Crystal; Symmetry; Theory; Result
C5H8AgBrN2; C2/c; r2SCAN+rVV10 shifted to the HSE06 gap; "direct absorption onset at α = 1 μm⁻¹ 4.08 eV; calculated absorption onset relative to the band gap 0.05 eV; direct absorption onset at α = 10 μm⁻¹ 5.74 eV; linear absorption coefficient (direct transitions, 589 nm) 0.00 per μm; ideal solar cell efficiency for a 0.5 μm thick absorber with direct absorption only 0.0 %"
silver antimony sulfide (AgSbS2); P21/m; r2SCAN+rVV10; "mean Bader effective charge QB of Ag 0.40 e; mean Bader effective charge QB of Sb 1.23 e; mean Bader effective charge QB of S -0.82 e"